When Pt₄Al₃Ge (#146) is calculated with r2SCAN, the net moment is 0.00 μB/atom.
When β-carborundum is calculated with PBEsol, the net moment is 0.00 μB/atom.
We ran r²SCAN+rVV10 on CsZnScTe₃ (#63) and found that its net moment is 0.00 μB/atom.
We ran r2SCAN on Er₂ZrNi₂ (#148) (remark: 4f moments left out) and found that its net moment is 0.00 μB/atom.
When HoNiIn2 (Cmcm) is calculated with r2SCAN (remark: 4f moments left out), the net moment is 0.00 μB/atom.
We ran r2SCAN on ScHf₁₀N₁₂ (#12) and found that its net moment is 0.00 μB/atom.
When La₃SnCN (#99) is calculated with r2SCAN, the net moment is 0.00 μB/atom.
We ran r²SCAN+rVV10 on KNaS (Pnma) and found that its net moment is 0.00 μB/atom.
When MgPdZn₂ (#139) is calculated with r2SCAN, the net moment is 0.00 μB/atom.
We ran r2SCAN on ScFe₆B₆ (#65) and found that its net moment is 1.14 μB/atom.
When Zn2GeS4 (I-42m) is calculated with r²SCAN+rVV10, the net moment is 0.00 μB/atom.
When brannerite cadmium metavanadate is calculated with r²SCAN+rVV10, the net moment is 0.00 μB/atom.
We ran r2SCAN on BaPb₂Tm₆S₁₂ (#174) (remark: 4f moments left out) and found that its net moment is 0.00 μB/atom.
When CdZn₂₅OS₂₅ (#146) is calculated with PBEsol, the net moment is 0.00 μB/atom.
When Fe₅AlSi₄ (#65) is calculated with r2SCAN, the net moment is 0.00 μB/atom.
We ran r²SCAN+rVV10 on SrAgAs (P4/nmm) and found that its net moment is 0.00 μB/atom.
When NiRhSi (P-62m) is calculated with r2SCAN, the net moment is 0.00 μB/atom.
We ran r²SCAN+rVV10 on Ba₂ScIn₃O₈ (#14) and found that its net moment is 0.00 μB/atom.
We ran r2SCAN on BaPaIr2 (Fm-3m) and found that its net moment is 0.00 μB/atom.
When LaCuAs₂ (#12) is calculated with r2SCAN, the net moment is 0.00 μB/atom.
When YZrSi₂ (#11) is calculated with r2SCAN, the net moment is 0.00 μB/atom.
We ran r²SCAN+rVV10 on NbRhSn (F-43m) and found that its net moment is 0.00 μB/atom.
When Zr3Rh4Cd2 (I4/mmm) is calculated with r²SCAN+rVV10, the net moment is 0.00 μB/atom.
We ran r2SCAN on ScMo₂CN₂ (#194) and found that its net moment is 0.00 μB/atom.
When Ba₂Bi₂O₅ (#31) is calculated with r²SCAN+rVV10, the net moment is 0.00 μB/atom.
We ran r2SCAN on Ra₂ScRh₃ (#71) and found that its net moment is 0.00 μB/atom.
We ran r2SCAN on Ca₂ScP₂I (#164) and found that its net moment is 0.00 μB/atom.
When Pb3Br2F4 (P-3m1) is calculated with HSE06+D3, the net moment is 0.00 μB/atom.
When HgZr2TiS6 (P-3m1) is calculated with r2SCAN, the net moment is 0.00 μB/atom.
We ran r²SCAN+rVV10 on Rb2BaTe2 (P-3m1) and found that its net moment is 0.00 μB/atom.
We ran r2SCAN on BaAl₂Sn₂ (#139) and found that its net moment is 0.00 μB/atom.
When NdTcSi (#62) is calculated with r2SCAN (remark: 4f moments left out), the net moment is 0.00 μB/atom.